Simulation summary

A hydroxyl's H at interstitial H (charge -1; with two electrons trapped on metals) in InGaZnO4 with an amorphous structure was studied in r²SCAN (remark: such values missed their lab check, which had only other elements; a learned potential made the glass; some sites may ionize in a larger cell; some sites aren't minima in HSE06; most sites include a lasting rearrangement of the glass; most sites are probably less stable than at charge +1), where its average absolute value of C_Q(²H) across 64 sites equals 0.242 MHz, its minimum magnitude of the ²H quadrupolar coupling constant C_Q over 64 sites equals 0.149 MHz, its maximum magnitude of the ²H quadrupolar coupling constant C_Q over 64 sites equals 0.307 MHz, its spread (1 s.d.) in the absolute value of the nuclear quadrupole coupling constant C_Q of ²H among 64 sites equals 0.038 MHz and its mean absolute value of C_Q(H-2) over the 5 sites where its O neighbour is bonded to 2 Ga equals 0.233 MHz.
Within LAK on r2SCAN geometries, an H on metal at an O vacancy holding two H (charge +2) in Ga2O3 with an amorphous structure (remark: such values missed their lab check, which had only other elements; a learned potential made the glass) is found to have an average absolute value of C_Q(²H) across 8 sites of 0.075 MHz, a minimum magnitude of the ²H quadrupolar coupling constant C_Q over 8 sites of 0.060 MHz, a maximum magnitude of the ²H quadrupolar coupling constant C_Q over 8 sites of 0.101 MHz and a spread (1 s.d.) in the absolute value of the nuclear quadrupole coupling constant C_Q of ²H among 8 sites of 0.015 MHz.
A hydroxyl's H at an O vacancy holding two H (charge +2) in a-In-Zn-O (cation ratio In:Zn = 1:3) was studied in LAK on r2SCAN geometries (remark: such values missed their lab check, which had only other elements; a learned potential made the glass), where its average absolute value of C_Q(²H) across 7 sites equals 0.247 MHz, its minimum magnitude of the ²H quadrupolar coupling constant C_Q over 7 sites equals 0.168 MHz, its maximum magnitude of the ²H quadrupolar coupling constant C_Q over 7 sites equals 0.296 MHz and its spread (1 s.d.) in the absolute value of the nuclear quadrupole coupling constant C_Q of ²H among 7 sites equals 0.048 MHz.
A hydroxyl's H at interstitial H (charge +1) in amorphous mixed oxide of indium, gallium and zinc in the atomic proportions 1:3:2 was studied in HSE06 on r2SCAN geometries (remark: such values missed their lab check, which had only other elements; a learned potential made the glass; some sites include a lasting rearrangement of the glass), where its average absolute value of C_Q(²H) across 35 sites equals 0.243 MHz, its minimum magnitude of the ²H quadrupolar coupling constant C_Q over 35 sites equals 0.163 MHz, its maximum magnitude of the ²H quadrupolar coupling constant C_Q over 35 sites equals 0.300 MHz, its spread (1 s.d.) in the absolute value of the nuclear quadrupole coupling constant C_Q of ²H among 35 sites equals 0.041 MHz, its mean absolute value of C_Q(H-2) over the 3 sites where its O neighbour is bonded to 2 Ga equals 0.226 MHz and its ²H quadrupole coupling e²qQ/h (C_Q), average magnitude over the 5 sites with the H-bearing O bonded to 1 Ga and 1 Zn equals 0.258 MHz.